DFT-r2SCAN gives Ca3K2Si3O10 (C2/c, #15) a bulk/shear modulus ratio of 1.63, a longitudinal acoustic velocity of 6.96 km/s, a S-wave velocity VS of 4.05 km/s, an average acoustic velocity of 4.49 km/s, a Debye temperature of 566 K and a κph,min of 1.5 W m-1 K-1.

DFT-r2SCAN gives MoW3V2 (C2/m, #12) (remark: metallic, and in good metals electrons carry most of the heat) a bulk/shear modulus ratio of 2.48, a longitudinal acoustic velocity of 5.46 km/s, a S-wave velocity VS of 2.80 km/s, an average acoustic velocity of 3.14 km/s, a Debye temperature of 379 K and a κph,min of 1.0 W m-1 K-1.

DFT-r2SCAN predicts that Rh12Sr2Ge7 (P-6, #174) (remark: metallic, and in good metals electrons carry most of the heat) has a bulk/shear modulus ratio of 2.57, a longitudinal acoustic velocity of 5.19 km/s, a S-wave velocity VS of 2.62 km/s, an average acoustic velocity of 2.94 km/s, a Debye temperature of 348 K and a κph,min of 0.92 W m-1 K-1.

r²SCAN+U predicts that U2CoO6 (P321, #150) has a bulk/shear modulus ratio of 2.63, a longitudinal acoustic velocity of 5.14 km/s, a S-wave velocity VS of 2.58 km/s, an average acoustic velocity of 2.89 km/s, a Debye temperature of 362 K and a κph,min of 1.0 W m-1 K-1.

DFT-r2SCAN gives Ru3Nb2Sc (P4/mmm, #123) (remark: metallic, and in good metals electrons carry most of the heat) a bulk/shear modulus ratio of 2.60, a longitudinal acoustic velocity of 5.83 km/s, a S-wave velocity VS of 2.94 km/s, an average acoustic velocity of 3.30 km/s, a Debye temperature of 390 K and a κph,min of 1.0 W m-1 K-1.

DFT-r2SCAN predicts that Mo3W2Si3 (Ibam, #72) (remark: metallic, and in good metals electrons carry most of the heat) has a bulk/shear modulus ratio of 2.00, a longitudinal acoustic velocity of 6.45 km/s, a S-wave velocity VS of 3.53 km/s, an average acoustic velocity of 3.94 km/s, a Debye temperature of 484 K and a κph,min of 1.3 W m-1 K-1.

DFT-r2SCAN gives W3Eu2O12 (C2/c, #15) a bulk/shear modulus ratio of 2.08, a longitudinal acoustic velocity of 3.99 km/s, a S-wave velocity VS of 2.16 km/s, an average acoustic velocity of 2.41 km/s, a Debye temperature of 298 K and a κph,min of 0.80 W m-1 K-1.

DFT-r2SCAN predicts that IrSrN (P42/mmc, #131) (remark: metallic, and in good metals electrons carry most of the heat) has a bulk/shear modulus ratio of 2.08, a longitudinal acoustic velocity of 4.74 km/s, a S-wave velocity VS of 2.56 km/s, an average acoustic velocity of 2.86 km/s, a Debye temperature of 322 K and a κph,min of 0.78 W m-1 K-1.